Simulation summary

As occupying Si sites at the (211) twin boundary of C11b MoSi2, one solute per 0.85 nm² of boundary area by RPBE (remark: not checked against measurements) => E_seg at the most stable segregation site, relative to a substitutional site in bulk MoSi2 (negative if bound) -0.57 eV